Calculations on the etch step (*O)3Si(CH3) + H2O(g) → (*O)2Si(CH3)(OH) + *OH (H2O breaking the Si-O back bond) on amorphous SiO2 with 4.1 Si-CH3 per nm² (at the Si that starts bonded to O at 1.62, O at 1.64, O at 1.67 and C at 1.85 Å, whose 1.62 Å bond breaks, 1.45 nm² cell) with HSE06-D3(BJ)//r2SCAN+rVV10 with a CCSD(T) cluster correction (remark: not checked against measurements; one patch of a glass that a learned potential made; one site of one small amorphous model) yield an adsorption energy before reaction (negative if bound) of -0.33 eV. Calculations on the reaction SiH2Cl2(g) → SiHCl2* + H* (dissociative adsorption) at the two atoms of the upper terrace's last dimer (bare Si and bare Si) on clean Si(001)-(2×1) with rebonded SB steps (4.73 nm² supercell) with r2SCAN+rVV10 (remark: not checked against measurements; the steps were kept buckled, though a level form with spins is lower in some methods) yield an adsorption energy before reaction (negative if bound) of -0.50 eV and a reaction energy (from the separated reactants to the product) of -2.22 eV.